Calculated properties

Within PBEsol+SOC, VPd2Ag (P4/mmm) is found to have a calculated E$_{gap}$ of 0.0 eV.

Within PBEsol+SOC, tetragonal Zr$_{2}$Co$_{2}$Au (P4/mbm) is found to have a calculated E$_{gap}$ of 0.0 eV.

monoclinic ordered Ba$_{0.5}$Ca$_{0.5}$CO$_{3}$ (P2$_{1}$/m) was studied in BEEF-vdW, where its calculated E$_{gap}$ equals 4.9 eV.

A sheet of WMoTe3Se was studied in PBE0@PBE, where its calculated E$_{gap}$ equals 2.1 eV.

orthorhombic YbPd$_{4}$Pt (Cmmm) was studied in DFT-PBEsol (remark: 4f levels left out), where its calculated E$_{gap}$ equals 0.0 eV.

tetragonal Mg$_{2}$ScZn (110) (P4mm) (17.8-Å-thick slab) was studied in DFT (LDA), where its calculated E$_{gap}$ equals 0.0 eV.

Within HISS, a (100) film of Mg$_{2}$ScSn$_{3}$ (~9 Å thick ({110} of the parent tetragonal lattice)) is found to have a calculated E$_{gap}$ of 0.0 eV.

monoclinic Ca$_{3}$Zn$_{2}$Si$_{4}$ (001) (C2/m) (16.2-Å-thick slab) was studied in DFT (LDA), where its calculated E$_{gap}$ equals 0.0 eV.

Within DFT-r2SCAN, cubic K$_{3}$GaH$_{6}$ (Fm$\bar{3}$m) is found to have a calculated E$_{gap}$ of 2.1 eV.

monoclinic ordered Ta$_{2.5}$Nb$_{1.5}$N$_{3}$ (C2/m) was studied in DFT-HSE06, where its calculated E$_{gap}$ equals 0.0 eV.

monoclinic KAg$_{3}$Te$_{2}$ (110) (C2/m) (13.0-Å-thick slab) was studied in DFT-HSE06, where its calculated E$_{gap}$ equals 1.5 eV.

Within DFT-HSE06, monoclinic MnNi$_{3}$Ga (010) (C2/c) (12.9-Å-thick slab) is found to have a calculated E$_{gap}$ of 0.0 eV.

Within optB86b-vdW+SOC, cubic IrCoGe$_{2}$ (110) (Fm$\bar{3}$m) (6.3-Å-thick slab) (remark: doubtful) is found to have a calculated E$_{gap}$ of 0.0 eV.

The (100) facet of tetragonal cesium strontium chloride (CsSrCl$_{3}$) (P4/mbm) (7.8-Å-thick slab) was studied in DFT-HSE06, where its calculated E$_{gap}$ equals 6.1 eV.

A (0001) film of Sc$_{4}$Pd$_{2}$Ag (~15 Å thick, indexed on the ordered crystal's axes, outermost Sc replaced by Er) was studied in DFT-PBEsol, where its calculated E$_{gap}$ equals 0.0 eV.

Within DFT-HSE06, cubic Cr$_{4}$AlTe$_{8}$ (001) (F$\bar{4}$3m) (5.5-Å-thick slab) is found to have a calculated E$_{gap}$ of 0.0 eV.

trigonal IrCo (10$\bar{1}$0) (P$\bar{3}$m1) (9.2-Å-thick slab) was studied in DFT-r2SCAN, where its calculated E$_{gap}$ equals 0.0 eV.

monoclinic Cs$_{3}$GaAs$_{2}$ (C2/c) was studied in MN12-SX, where its calculated E$_{gap}$ equals 1.1 eV.

monoclinic ordered Mg$_{0.2}$Cd$_{0.8}$Se (010) (Cm) (6.4-Å-thick slab) was studied in DFT-HSE06, where its calculated E$_{gap}$ equals 2.6 eV.

tetragonal BaNiZnAs$_{2}$ (100) (I$\bar{4}$m2) (6.1-Å-thick slab) was studied in vdW-DF, where its calculated E$_{gap}$ equals 0.0 eV.

cubic Fr$_{2}$TlAlF$_{6}$ (110) (Fm$\bar{3}$m) (6.4-Å-thick slab) was studied in HISS, where its calculated E$_{gap}$ equals 6.5 eV.

monoclinic KGeF$_{3}$ (P2$_{1}$/m) was studied in sX-LDA, where its calculated E$_{gap}$ equals 4.7 eV.

Within mBEEF, a (010) film of TaPt$_{2}$Si$_{3}$ (~9 Å thick, indexed on the ordered crystal's axes, outermost Ta replaced by V) is found to have a calculated E$_{gap}$ of 0.0 eV.

Within r²SCAN+D3(BJ)-ATM+SOC, orthorhombic Ru$_{2}$PtCuAl$_{2}$ (010) (Cmmm) (12.6-Å-thick slab) is found to have a calculated E$_{gap}$ of 0.0 eV.

monoclinic Sr$_{2}$ZnNP (P2$_{1}$/m) was studied in DFT-r2SCAN, where its calculated E$_{gap}$ equals 1.2 eV.

tetragonal ordered Mg$_{0.5}$Hg$_{0.5}$SiP$_{2}$ (I$\bar{4}$) was studied in DFT-PBEsol, where its calculated E$_{gap}$ equals 1.4 eV.

Within DFT-HSE06, orthorhombic ordered Li$_{2}$Zn$_{0.5}$Cd$_{0.5}$GeS$_{4}$ (Amm2) is found to have a calculated E$_{gap}$ of 3.4 eV.

Within DFT-PBEsol, Sc2NiAl4Si2 (I4/mmm) is found to have a calculated E$_{gap}$ of 0.0 eV.

triclinic NbVO$_{5}$ (P$\bar{1}$) was studied in DFT-HSE06, where its calculated E$_{gap}$ equals 3.4 eV.

Within DFT-HSE06, trigonal Fe$_{2}$Co$_{3}$Ge (10$\bar{1}$0) (P$\bar{3}$m1) (10.3-Å-thick slab) is found to have a calculated E$_{gap}$ of 0.0 eV.

Within HSE06+D3(BJ), monoclinic InAl$_{2}$Ga$_{3}$Te$_{3}$Se$_{3}$ (Cm) is found to have a calculated E$_{gap}$ of 1.8 eV.

CuAgV2O6 (Immm) was studied in DFT-PBEsol, where its calculated E$_{gap}$ equals 0.0 eV.